First-principles data

Task: estimate the r2SCAN result for intermetallic YPd2Al3 (P6/mmm, hexagonal) (+3% biaxial strain in the (10-10) plane, other dimensions held).
Answer: average DOS within approximately ±0.2 eV of the Fermi level 0.405 states/eV per atom, E_strain 27.97 meV per atom and mean in-plane stress (negative in compression) 7.919 GPa

Task: estimate the M11-L result for KLiHgF6 (P312).
Answer: average DOS within approximately ±0.2 eV of the Fermi level 1.137 states/eV per atom